Simulation summary

DFT (r2SCAN) run on half-Heusler GdNiSb finished: volume = 21.6 Å³/atom
DFT (r2SCAN) run on BeGe₂La [Cmcm] finished: absorption of a small sphere in water (400 to 700 nm) = 14 μm²/μm³, absorption of a small sphere in water (700 to 1350 nm) = 5.0 μm²/μm³
DFT (r2SCAN) run on Au₂BaMg₅ [Immm] finished: states at Fermi level with spin-orbit coupling = 0.55 per eV per atom
hybrid DFT (HSE06) run on Ca₂LaO₆Sb [P2₁/c] finished: calculated least direct gap = 5.77 eV, calculated band gap with spin-orbit coupling = 5.34 eV, calculated least direct gap with spin-orbit coupling = 5.77 eV
DFT (r2SCAN) run on Ag₅Au₄Pt [P4/mmm] finished: volume = 17.1 Å³/atom
DFT (r2SCAN) run on Y2Co2Sn2C [C2/m] finished: volume = 18.6 Å³/atom
DFT (r2SCAN) run on Li3Ag3ZnF8 [R-3m] finished: distance to the next valence band = 0.00 eV
DFT (r2SCAN) run on CsO₆TaW [Imma] finished: electron mass (along a) = 0.92 m_e, electron mass (along c) = 3.9 m_e, electron mass (along b) = 5.2 m_e
DFT (r2SCAN) run on CoNbSc [C2/m] finished: reflectance (450 nm) = 55 %, reflectance (550 nm) = 54 %, reflectance (633 nm) = 54 %, reflectance (650 nm) = 54 %
r2SCAN+rVV10 run on Rb2Ag2ZrSe2S2 [C2] finished: field gradient Vzz (Rb) = 1.59 ×10²¹ V/m², field gradient's asymmetry (Rb) = 0.82, quadrupole coupling size (Rb) = 5.14 MHz, highest NQR line (Rb) = 2.85 MHz, field gradient Vzz (Zr) = 1.30 ×10²¹ V/m², field gradient's asymmetry (Zr) = 0.71
r2SCAN+U run on FeO₃Rb₃ [C2/m] finished: largest spin moment within a sphere = 3.66 μB
DFT (r2SCAN) run on Ga₇Mg₃Pd₂ [C2/c] finished: mean Bader charge (Mg) = 1.57 e, mean Bader charge (Pd) = -1.47 e, mean Bader charge (Ga) = -0.25 e